- hydroxylated anatase TiO2(001), with 4.7 terminal OH per nm², O atom (in CH3O3S; bonded to S, and to Ti of the surface; one of 2 alike) of reacted MeSO3H (split into CH3O3S (on Ti) and H (on O)), coverage 0.78 per nm²: r²SCAN ΔSCF on r²SCAN+rVV10 geometries (remark: its lab check passed, but had no case like this; the real surface's full reconstruction is left out; other products may be lower) O 1s core-level binding energy (CLBE, from the surface's pre-adsorption vacuum level, aligned to one measured peak) 537.70 eV, O 1s binding energy shift relative to the substrate peak 2.05 eV, initial-state term of ΔE$_B$(O 1s) relative to the substrate line 0.45 eV, final-state component of the O 1s CLS (referenced to the substrate line) 1.60 eV
- SiO2 on 4H-SiC(1-100), O atom (bonded to 2 Si at 1.64 to 1.75 Å with an angle of 106°; 3.0 Å from the defect's centre; 2.1 Å into the amorphous SiO2 from the interface) at interstitial H (charge -1; 1.2 Å into the amorphous SiO2 from the interface) in a stack: PBEsol ΔSCF on HSE06 geometries (remark: atoms' shifts narrowly missed their lab check; one small model of the interface; its carriers may lie in a trap of the stack's own; atoms move off their sites; the H stays a proton, with its electrons on the stack's own atoms) core-level shift (CLS) of O 1s from its mean binding energy inside the pristine (defect-free) amorphous SiO$_2$ -2.35 eV, initial-state component of the O 1s binding-energy shift, referenced to the average peak position inside the pristine a-SiO$_2$ -1.67 eV, final-state term in ΔE$_B$(O 1s), taking the interior mean of the defect-free amorphous SiO$_2$ as zero -0.68 eV
- third transition state in the aqueous cleavage of the Si-O bond of SiH(SiH3)2-OH (a cluster model of silicon) by water, 3 further explicit waters, in pure water, associative path; at this point: Si-O breaks: B3LYP-D4/C-PCM d(Si–O) for the bond to the leaving group 1.904 Å, imaginary frequency magnitude 72 cm-1
- LiF (100) surface, ligand transfer F* + SiI(CH3)3 → I* + SiF(CH3)3, which hands I to a top Li atom (originally bonded to 5 F), 1.18 nm² surface cell: HSE06-D3(BJ)//r²SCAN+rVV10 (remark: r2SCAN+rVV10 missed its lab check on barriers; the product has a lower form) overall activation energy with desorption included, taken as the largest climb from any state to a later one 1.71 eV
- a-InGaO (In:Ga = 2:1), O atom (bonded to 2 In and 1 Ga; 2.93 Å from the defect) at an O vacancy holding one H (charge +1; as H on metal; the missing O was bonded to 1 In and 2 Ga; nearest metals Ga at 1.8 Å, Ga at 2.0 Å, In at 2.6 Å, In at 3.3 Å and In at 3.3 Å): DFT-r2SCAN (remark: not checked against measurements; a learned potential made the glass; without the cell's charged background, about 0.2 eV higher per unit of positive charge; with the core hole its sign may differ) O 1s binding energy shift in the initial-state approximation, relative to the O mean in the pristine film 0.04 eV, ΔE$_B$(O 1s, initial state) with respect to the same site in the defect-free cell 0.10 eV
- a shorted capacitor of polar (Pca21) Hf0.5Zr0.5O2 (001) between O-ended RuO2(100) electrodes, 10 cation planes thick, ordered alloy, rutile RuO2 strained to fit the film, abrupt single-domain model, polarization counted from cubic fluorite: HSE06 band edges on the r²SCAN+rVV10 line-up (remark: this method missed its lab check; sensitive to spin) electron Schottky barrier height with polarization pointing away from the interface 4.01 eV, n-type SBH (polarization into the interface) 2.38 eV, hole injection barrier at the electrode from which the polarization points away 1.73 eV, E$_F$ − E$_V$ at the interface that the polarisation points towards 3.36 eV
- one Cl atom on free-standing graphene with a divacancy whose 4 rim atoms are replaced by N: HSE06-D3(BJ) on r²SCAN+rVV10 geometries (remark: r2SCAN+rVV10 missed the one such barrier measured; a lower site may be missing; the atom probably desorbs more easily than it passes; partly strain, at r2SCAN+rVV10's lattice constant) sheet-crossing barrier E$_b$ referenced to the landing site 3.29 eV
- C on Ga's site with added H near the interface of Si3N4 on the polar faces of GaN, 3.7 Å into the GaN from interface 1, the Ga face, (0001), of GaN against Si3N4: DFT-HSE06 (remark: one site in one model; the passivant doesn't stay bonded at the defect; this method missed its lab check) energy of the +2/0 transition level relative to the valence-band edge of GaN 2.01 eV
- gaseous SbEtCl2, name: dichloro(ethyl)antimony: G0W0@ωB97X-D3(BJ)//ωB97X-D3(BJ) (remark: not checked against measurements) ionisation energy of occupied level 2, counted from the highest, degenerate levels grouped 11.4 eV, ionisation energy of occupied level 3, counted from the highest, degenerate levels grouped 11.6 eV, ionisation energy of occupied level 4, counted from the highest, degenerate levels grouped 12.2 eV, ionisation energy of occupied level 5, counted from the highest, degenerate levels grouped 12.6 eV, ionisation energy of occupied level 6, counted from the highest, degenerate levels grouped 13.0 eV, ionisation energy of occupied level 7, counted from the highest, degenerate levels grouped 13.5 eV
- elementary step SiH$_2$Cl$_2$* → SiH$_2$Cl* + Cl* on the F-precovered (5.1 per nm²) Si-terminated PtSi(011) surface, axes b < a < c, surface cell area 1.58 nm²: RPBE//rev-vdW-DF2 (remark: not checked against measurements; the surface itself rearranges; the layer rearranges into a higher form than its reference, and a lower one may exist) reaction energy with each species adsorbed separately 1.29 eV
- α-Al2O3 [R-3c], Hf on Al's site next to Hf on Al's site, in its lowest form at each charge: DD-r²SCAN (remark: the supercell may bias an open shell's anisotropy; not checked against measurements) ∂E^f/∂ε$_{biax}$, (001) plane, tensile ε > 0, q = -1, E$_F$ = VBM -713 meV/%, strain derivative of the defect formation energy for uniaxial stress along [100] (tensile strain positive), charge state -1, E$_F$ at the VBM, minimum over defect orientations -291 meV/%, formation energy change per unit tensile strain under [100] uniaxial stress, highest value over orientations, q = -1, E$_F$ at the valence band maximum -231 meV/%
- Si(100)-(2×1):H (one H per dimer atom), reaction Si-H* + InEt3 → Si-InEt2* + C2H6 (ligand exchange on a hydrogen-ended surface), 1.18 nm² supercell: RPBE//r²SCAN+rVV10 (remark: not checked against measurements) E$_a$ (from the adsorbed state) 1.12 eV, transition-state energy relative to the separated reactants 1.55 eV, reverse energy barrier from the product state before desorption 2.04 eV, effective barrier with desorption included (largest climb from any state to a later one along the reaction path) 1.55 eV